r2SCAN+rVV10//rev-vdW-DF2 gives the reaction Co(Me-amd)2* → Co(CH3NC(CH2)NCH3)(Me-amd)* + H* on Si-terminated CoSi2(111) precovered with 6.1 I per nm² (1.49 nm² cell, Me-amd: N,N'-dimethylacetamidinate) (remark: the same calculation in rev-vdW-DF2 missed its lab check on clean surfaces' barriers; the surface itself rearranges; the search may have missed a lower arrangement of the layer; may be bound too weakly, as this method favours another spin; it binds differently on the clean surface) a transition-state energy relative to that on the clean surface, both referenced to the gas phase of 4.49 eV.
transition-state theory on RPBE//r2SCAN+rVV10 predicts that the reaction O-Sn(NMe2)3* + H2O → O-Sn(NMe2)2(OH)* + HNMe2 (co-reactant's ligand exchange; following O-H* + Sn(NMe2)4 → O-Sn(NMe2)3* + HNMe2; the grafted Sn is bonded to two O of the surface) on monoclinic HfO2(-111) with hydroxyl coverages of 2.3 OH/nm² (terminal) and 2.3 OH/nm² (bridging) (A = 1.31 nm² per surface cell) (remark: r2SCAN+rVV10 missed its lab check on barriers; a higher saddle may lie on the way; the barrier may be largely the molecule's release from another site) has a log10 of the number of barrier crossings per second per free site from the gas at 1 Torr, 300 °C of 1.1, a log10 of the number of barrier crossings per second per free site from the gas at 1 Torr, 400 °C of 1.3, a log10 of the rate constant in s⁻¹ from the adsorbed state at 100 °C of 4.2, a log10 of the rate constant in s⁻¹ from the adsorbed state at 200 °C of 6.3, a log10 of the rate constant in s⁻¹ from the adsorbed state at 300 °C of 7.6 and a log10 of the rate constant in s⁻¹ from the adsorbed state at 400 °C of 8.5.
HSE06 on r2SCAN geometries predicts that Ge3N4 [P63/m] (β-Si3N4 structure, uniaxial tensile stress along [2-1-10]) (remark: the same calculation in r2SCAN missed its lab check) has an ideal tensile strength estimated at the r2SCAN peak strain of 41.6 GPa.
RPBE//rev-vdW-DF2 predicts that the reaction MoO2(acac)2(g) + 11/2 O2(g) → Mo(s) + 10 CO(g) + 7 H2O(g) (acac: acetylacetonate) (remark: this method missed its lab check, putting depositions too far uphill) has an electronic contribution to the reaction energy of -11.05 eV, a Gibbs free energy of reaction at 200 °C and 1 bar partial pressure of each gas of -19.53 eV, a Gibbs free energy of reaction at 300 °C and 1 bar partial pressure of each gas of -21.16 eV and a Gibbs free energy of reaction at 400 °C and 1 bar partial pressure of each gas of -22.78 eV.
PBEsol on HSE06 geometries predicts that the Cl_{O}–Cl_{O} pair in α-Al2O3 (charge +1, spin 1/2, about C1 symmetry, nucleus: O with 4 Al at 1.84 to 1.97 Å, 2.63 Å from the atom with the most spin) (remark: this charge is never the stable one) has a ¹⁷O hyperfine coupling (A_xx + A_yy + A_zz)/3 of -122 MHz, an anisotropic ¹⁷O hyperfine coupling constant b (A∥ = a + 2b) of -10.3 MHz, a ¹⁷O C_Q of 1.72 MHz and a Voronoi spin population of the atom of 0.090 electrons.
r2SCAN with half a core hole predicts that the mean spectrum of 8 random O atoms in amorphous InGaZnO_x (In/Ga/Zn molar ratio 3/2/1) (non-defective cell, melt-quench realization 6, spectrum broadened by 1 eV, photon energies calibrated using the experimental ZnO peak) (remark: such values missed their lab check; a learned potential made the glass) has an O K-edge XANES onset energy at σ = 0.25 Mb of 531.61 eV, an O K-edge XAS centroid (528–548 eV) of 538.72 eV, a location of the 1st of 2 maxima in the O K-edge absorption cross-section of 535.8 eV and a photon energy of O K-edge absorption peak 2 of 2 of 539.9 eV.
a collision-limit estimate on CCSD(T)//PBE0-D3(BJ) predicts that the gas-phase reaction ZrCpCl3 → ZrCl3 + Cp (remark: not checked against measurements) has an upper bound on log10(k∞/s⁻¹) at 200 °C of -26.8, an upper bound on log10(k∞/s⁻¹) at 300 °C of -18.7 and an upper bound on log10(k∞/s⁻¹) at 400 °C of -13.1.
r2SCAN predicts that a Sc_{Ti} center in anatase TiO2 [I41/amd] has a net atomic charge of Sc from Bader analysis, defect charge state +1 of 2.12 e.
HSE06 on r2SCAN geometries predicts that heavily As-doped Si3Ge (P-4m2) with 1.04% substitution on the Si sublattice (3.8×10²⁰ cm⁻³) (ordered alloy, periodic neutral dopants, site beside 2 Si and 2 Ge, undoped r2SCAN lattice, site symmetry mm2, no SOC) (remark: not checked against measurements) has a theoretical band gap of the pristine host of 0.905 eV.
r2SCAN+rVV10//rev-vdW-DF2 predicts that RuCl4(ads) → RuCl3(ads) + Cl(ads) on Ru(0001) at a NH precoverage of 7.9 nm⁻² (in-plane cell area 1.02 nm²) (remark: the same calculation in rev-vdW-DF2 missed its lab check on clean surfaces' barriers; no saddle, and the path may rise further; may be bound too weakly, as this method favours another spin) has an E_max(proposed path) − E(adsorbed reactant) of 0.20 eV and a barrier along the proposed path, relative to the gas-phase reactant of -5.22 eV.
HSE06-D3(BJ)//r2SCAN+rVV10 gives the reaction ZrCl4* → Zr vacancy + ZrCl4(g) at a top Zr atom (originally bonded to 6 F; already out on the surface, 6.4 Å from its lattice site) on fluorinated m-ZrO2(-111), F areal density 18.0 × 10¹⁴ cm⁻² (reconstructed surface, 1.33 nm² cell) (remark: not checked against measurements; a state may be metastable; the surface has many rebuilt forms, and lower ones may exist; the surface is metastable, as it has a lower form) an energy required for desorption of the etch product of 2.19 eV.
rev-vdW-DF2 gives the SiHCl3* → SiHCl2* + Cl* step on RhSi(011) with Si termination, MnP prototype, axes b < a < c, and 10.1 F per nm² preadsorbed (in-plane cell area 1.58 nm²) (remark: this method missed its lab check on clean surfaces' barriers; the surface itself rearranges; the layer rearranges into a lower form than its reference; the layer has a lower arrangement that the search missed; counts from the reactant's rearranged layer; the top may be too high, as its layer is in a higher form than the reactant's; may include a further rebuilding of the surface) a reaction barrier measured from the adsorbed reactant of 1.87 eV.
r2SCAN predicts that a free-standing 0.59 nm thick (001) film of TaAs [I41md] (4 atomic layers, unlike faces with the top one Ta-terminated, with 8.4 N atoms/nm² adsorbed in an ordered layer on the top face) has an optimized spacing between layers 1 and 2, counted from the top surface of 1.243 Å, an optimized spacing between layers 2 and 3, counted from the top surface of 1.918 Å and an optimized spacing between layers 3 and 4, counted from the top surface of 1.018 Å.
r2SCAN on r2SCAN+rVV10 geometries gives a surface Si atom (bonded to Si and 2 Ge, and to N of the adsorbate; 0.5 Å below the adsorbate-free surface's top heavy atom) beside reacted Sn(NMe2)4 (split into C6H18N3Sn (on Ge and Si) and C2H6N (on Si)) on bare Si0.5Ge0.5(100), with buckled dimers (p(2×2)) (coverage 0.82 per nm²) (remark: one random arrangement of the alloy; other products may be lower) a ground-state Bader charge of Si of 0.65 e and a Bader charge of Si with the core hole (hole charge included) of -0.13 e.
PBEsol at r2SCAN's lattice predicts that the S_{N}–Sc_{Ga} pair in wurtzite GaN (charge +1, C3v symmetry, local vibrational mode: the highest of 2, 2-fold degenerate, in a phonon gap) (remark: its lab check passed, but had no case like this) has a harmonic wavenumber ν̃ of 383 cm^-1.
ωB97M-V//ωB97X-D3(BJ) gives the reactant complex of the gas-phase reaction MoH2Cp2 + Si(OCH3)(OSiH3)3 → MoH(OSi(OSiH3)3)Cp2 + CH4 (singlet; second reactant: a molecular model of a methoxy group; surface modeled: silica) (remark: not checked against measurements) an enthalpy relative to the separated reactants at 298 K of -32.3 kJ mol⁻¹.
PW6B95-D3(BJ)//ωB97X-D3(BJ) gives the reactant complex (RC) for the ligand-exchange reaction Ni(C2H5)Cl + Zn(C2H5)2 → Ni(C2H5)2 + Zn(C2H5)Cl in the gas phase (multiplicity: singlet) (remark: not checked against measurements) an enthalpy relative to the separated reactants at 298 K of -63.2 kJ mol⁻¹.
r2SCAN+rVV10//rev-vdW-DF2 predicts that the reaction Ir(EtCp)(chd)* → Ir(EtCp)* + chd* on Ir(211) precovered with 7.7 NH per nm² (1.82 nm² cell, chd: 1,3-cyclohexadiene) (remark: the same calculation in rev-vdW-DF2 missed its lab check on clean surfaces' barriers; an adsorbate's ring lies on the surface, and has nearly left its metal; the barrier may be too high, as the path starts above the reactants' lowest state) has a reaction barrier measured from the adsorbed reactant of 1.21 eV.
r2SCAN predicts that ZrO2 [P21/c] (baddeleyite structure, axes a < b < c, β = 99°, in tension along [100], other stresses relaxed) has a Zr-O bond length (most elongated bond of this type) under a tensile strain of 10% of 2.173 Å, a Zr-O bond length (most elongated bond of this type) under a tensile strain of 11.2% of 2.189 Å, a Zr-O bond length (most elongated bond of this type) under a tensile strain of 11.9% of 2.198 Å and a Zr-O bond length (most elongated bond of this type) under a tensile strain of 12.2% of 2.205 Å.
r2SCAN with a full core hole predicts that an O atom (neighbours Ga at 1.82 Å (which has 5 O), Ga at 1.86 Å (5 O), In at 2.07 Å (5 O); 3.01 Å from the defect) at an O vacancy (charge 0; the missing O was bonded to 1 In and 2 Ga; nearest metals Ga at 1.6 Å, Ga at 1.6 Å, In at 2.3 Å, Ga at 3.5 Å and Ga at 3.8 Å) in amorphous In-Ga-Zn oxide (In:Ga:Zn = 2:3:1) (remark: such values missed their lab check; a learned potential made the glass) has an O K-edge absorption onset shift relative to the same atom without the defect of -0.78 eV and an O K-edge absorption centroid shift relative to the same atom without the defect of -0.07 eV.
r2SCAN gives an H atom (of a hydroxyl; nearest O at 0.972 and 2.05 Å; its O has In at 2.19 Å (which has 5 O), In at 2.21 Å (6 O)) at interstitial H (charge +1; as a hydroxyl; nearest metals In at 2.4 Å, In at 2.6 Å, Ga at 2.8 Å, In at 2.8 Å and In at 3.0 Å) in amorphous In-Ga-O with In:Ga = 3:1 (remark: such values missed their lab check, which had only other elements; a learned potential made the glass; includes a lasting rearrangement of the glass) a ²H NMR quadrupolar coupling parameter C_Q of 0.277 MHz and an asymmetry parameter of the nuclear quadrupole interaction of 0.04.
r2SCAN+rVV10 predicts that the band of the torsion of CH3 bonded to N (mixed with the skeletal bend at Hf bonded to five N; rock of CH3 bonded to N; one mode per cell) at the reacting site after the step N-H* + Hf(NMe2)4 → N-Hf(NMe2)3* + HNMe2 on (10-10) surface of AlN with one NH2 group bonded to each outermost aluminum and one hydrogen atom to each outermost nitrogen (in-plane cell area of 0.9 nm²) (remark: not checked against measurements; noisy force constants; the product may have lower forms; less sure, as it couples to atoms that were held) has an IR intensity per cell with the field normal to the surface of 3.1 km/mol.
r2SCAN+rVV10//rev-vdW-DF2 predicts that the reaction CH3* → CH2* + H* on Si-terminated C54-TiSi2(111) precovered with 10.3 CH3 per nm² (in-plane cell area 1.36 nm²) (remark: the same calculation in rev-vdW-DF2 missed its lab check on clean surfaces' barriers; the surface itself rearranges; the layer rearranges into a lower form than its reference; the layer has a lower arrangement that the search missed; counts from the reactant's rearranged layer; may include a further rebuilding of the surface) has a reaction barrier measured from the adsorbed reactant of 0.97 eV.
r2SCAN on HSE06 geometries predicts that Li on Zn's site next to N on O's site in wurtzite ZnO [P63mc] (charge -1, spin 1/2, about C3v symmetry, nucleus: O with 4 Zn at 1.96 to 2.02 Å, 3.07 Å from the atom with the most spin, mean of 3 alike) (remark: in a test radical the isotropic part was over 25% off the all-electron value) has a ¹⁷O hyperfine coupling (A_xx + A_yy + A_zz)/3 of -12.7 MHz and an anisotropic ¹⁷O hyperfine coupling constant b (A∥ = a + 2b) of -4.64 MHz.
r2SCAN predicts that Br trapped at a vacancy in Pt [Fm-3m] (Br in 12-fold Pt coordination) (remark: run without spin, though r2SCAN would give the crystal moments) has a smallest ħω of the three localized Br modes in a rigid host lattice of 13 meV, an intermediate ħω of the three localized Br modes in a rigid host lattice of 13 meV and a highest vibrational mode energy ħω of Br (host atoms fixed) of 17 meV.
HSE06 on r2SCAN+rVV10 geometries gives Pbcn-phase Hf0.75Zr0.25O2 with Ti substituting 3.12% of the cations (0 GPa, Hf23Zr8TiO64 quasirandom supercell, single configuration) (remark: not checked against measurements) a theoretical band gap (counting any defect levels) of 5.30 eV.
r2SCAN gives an In atom (neighbours O at 2.08, 2.13, 2.14, 2.41 and 2.58 Å; nearest metal Ga at 3.10 Å; 1.93 Å from the defect) with the most spin in its sphere at an O vacancy with one H 3.2 Å away (charge 0; as H on metal; the missing O was bonded to 3 In and 1 Ga; the metals nearest to the vacant site are In at 1.9 Å, Zn at 2.1 Å, In at 2.3 Å, Ga at 3.0 Å and Ga at 3.5 Å) in InGaZnO4 (amorphous, low density, 5.53 g/cm³) (remark: a learned potential made the glass; this form is never the stable one in HSE06) a spin-up minus spin-down s-electron count in the atomic PAW sphere of 0.122 electrons, a p-projected spin density integrated over the atomic PAW sphere of 0.063 electrons and a d-orbital spin population in the atom's PAW sphere of 0.003 electrons.
DD-PBE0 on HSE06 geometries predicts that the Mg_{Si}–O_{i} pair in 4H-SiC [P63mc] (4H polytype, charge +1, spin 1/2, on the quasi-cubic site of Si, about C1 symmetry, nucleus: O with 1 C at 1.31 Å, 1 Si at 1.70 Å and 1 Mg at 1.99 Å, part of the defect, 2.96 Å from the atom with the most spin) has a ¹⁷O C_Q of 9.34 MHz and a Voronoi spin population of the atom of 0.000 electrons.
optB86b-vdW on r2SCAN geometries predicts that a Na_{Ti} center in RuTi [Pm-3m] (chemical-potential range limited by precipitation of the pure elements or by vacancies forming spontaneously, without other compounds as competing phases) (remark: not checked against measurements; may not be converged with the cell's size) has a solution energy of Na under Ru-rich conditions, relative to bulk Na of 1.72 eV and a solution energy of Na under Ti-rich conditions, relative to bulk Na of 3.25 eV.
binary-encounter-Bethe (BEB) theory on G0W0 levels//ωB97X-D3(BJ) predicts that gaseous AlCl(OEt) (name: chloro(ethoxo)aluminium) (remark: not checked against measurements) has a 10 eV total electron ionisation (EI) cross-section of 0.150 Å², a 12 eV total electron ionisation (EI) cross-section of 0.555 Å², a 15 eV total electron ionisation (EI) cross-section of 2.16 Å², a 20 eV total electron ionisation (EI) cross-section of 5.42 Å², a 30 eV total electron ionisation (EI) cross-section of 9.86 Å² and a 50 eV total electron ionisation (EI) cross-section of 13.3 Å².
r2SCAN+rVV10 predicts that the band of the Si-O stretch of OH bonded to Si (mixed with the bend of OH bonded to Si; one mode per cell) at the reacting site after the step O-Hf(OMe)3* → O-HfH(OMe)2* + H2C=O (earlier: Hf(OMe)4 monomer binds at O-H and loses OMe as MeOH) on α-cristobalite SiO2(101) with a single-silanol density of 4.9 nm⁻² (in-plane cell area of 1.6 nm²) (remark: not checked against measurements; the product may have lower forms) has an IR intensity per cell with the field normal to the surface of 42 km/mol.
r2SCAN+rVV10 on rev-vdW-DF2 geometries gives an ordered monolayer of the alcohol C18H38O (R-OH → RO* + ½ H2, R = octadecyl) on clean RuAl(110) (remark: this kind of calculation missed its lab check; r2SCAN+rVV10's magnetism here may be an artefact) an energetically most favorable coverage on a per-molecule basis (out of 3.19, 3.99 and 5.32) of 3.99 molecules/nm².